DFT results

Compound, Space group, Functional, Volume [Å³ per atom]
CsAcCl4, Fd-3m, PBEsol, 33